Simulation summary

According to r²SCAN+rVV10, cubic CeO2(111) on hexagonal Sr3GaN3(0001) has a work of separation W_sep of 0.996 J m⁻², a minimum interfacial distance of 2.11 Å and an interfacial dipole shift of 1.02 eV.
At the r²SCAN+rVV10 level, cubic GaSb(110) on hexagonal BN(0001) shows a work of separation W_sep of 0.219 J m⁻², a minimum interfacial distance of 3.59 Å and an interfacial dipole shift of 0.206 eV.
At the r²SCAN+rVV10 level, hexagonal ScB2(10-11) on hexagonal AlTi4N3(0001) shows a work of separation W_sep of 3.84 J m⁻², a minimum interfacial distance of 2.17 Å and a ΔΦ (ScB2 relative to AlTi4N3) of -1.08 eV.
At the r²SCAN+rVV10 level, cubic SiGe(110) on cubic SrTiO3(110), fit 2 shows a work of separation W_sep of 1.44 J m⁻², a minimum interfacial distance of 1.67 Å and an interfacial dipole shift of 1.20 eV.
According to r²SCAN+rVV10, hexagonal Sc5Si3(10-10) on cubic NdCd(100) has a work of separation W_sep of 2.17 J m⁻², a minimum interfacial distance of 2.95 Å and a ΔΦ (Sc5Si3 relative to NdCd) of 1.76 eV.
At the r²SCAN+rVV10 level, hexagonal Be(10-10) on monoclinic Ta2O5(110) (remark: this method failed a lab check: work of separation) shows a work of separation W_sep of 1.30 J m⁻².
At the r²SCAN+rVV10 level, cubic Cs(100) on cubic LuS(100) shows a work of separation W_sep of 0.277 J m⁻², a minimum interfacial distance of 3.65 Å and a ΔΦ (Cs relative to LuS) of -0.325 eV.
At the r²SCAN+rVV10 level, cubic Ag(100) on tetragonal Nb3Si(100), fit 3 shows a work of separation W_sep of 2.49 J m⁻², a minimum interfacial distance of 2.51 Å and a ΔΦ (Ag relative to Nb3Si) of 0.556 eV.
At the r²SCAN+rVV10 level, trigonal Nd2O2S(01-11) on tetragonal MgGeP2(110) shows a work of separation W_sep of 0.813 J m⁻², a minimum interfacial distance of 1.74 Å and an interfacial dipole shift of -1.46 eV.
According to r²SCAN+rVV10, VN(110) with a Cr(110) overlayer has a work of separation W_sep of 4.19 J m⁻², a work of adhesion W_ad (at most 2γ_metal) of 4.19 J m⁻², a contact angle of 70.3 ° and an interlayer distance at the interface of 1.79 Å.
At the r²SCAN+rVV10 level, Im-3m Li(100) on Pnma ZrGe(010) shows a work of separation W_sep of 1.77 J m⁻², a minimum interfacial distance of 2.44 Å and a ΔΦ (Li relative to ZrGe) of -0.570 eV.
At the r²SCAN+rVV10 level, rhombohedral TiNb3O6(10-11) on cubic LaAlO3(110) shows a work of separation W_sep of 1.99 J m⁻², a minimum interfacial distance of 1.81 Å and an interfacial dipole shift of 0.0787 eV.